Computed values

Calculations on a Ga atom (bonded to 4 O; 3.69 Å from the defect) at interstitial H (charge +1; as a hydroxyl; nearest metals Ga at 2.3 Å, Ga at 2.3 Å, Ga at 2.5 Å, Ga at 3.3 Å and Ga at 3.3 Å) in amorphous Ga-Zn oxide (Ga:Zn = 5:1) with r2SCAN (remark: not checked against measurements; a learned potential made the glass; without the cell's charged background, about 0.2 eV higher per unit of positive charge; with the core hole its sign may differ) yield an initial-state Ga 1s core-level binding energy shift relative to the Ga average in the defect-free film of 0.13 eV and a change in the atom's initial-state Ga 1s binding energy on introducing the defect of 0.01 eV.